{"compound": "ZnCuPd", "space_group": "I4mm", "method": "r2SCAN-L", "electronic DOS in a window of about ±0.2 eV centered on the Fermi energy [states/eV per atom]": 0.353, "mean Fermi speed [10⁵ m/s]": 7.264}
{"compound": "BaPtInSn2", "space_group": "Imm2", "method": "optB88-vdW", "electronic DOS in a window of about ±0.2 eV centered on the Fermi energy [states/eV per atom]": 0.432}